DFT-PBEsol gives W5Mo [P4/mmm] (on the lattice of Nb5Mo) a D(E) averaged from about 0.2 eV below to about 0.2 eV above EF of 0.515 states/eV per atom, an isotropically averaged Drude plasma energy of 6.792 eV, an ab-plane unscreened plasma frequency of 6.812 eV, an intraband plasma frequency ωp (E ∥ c) of 6.752 eV, a ⟨ρλ⟩ (orientational average) of 9.146 10⁻¹⁶ Ω m² and a (ρλ)_ab of 9.182 10⁻¹⁶ Ω m².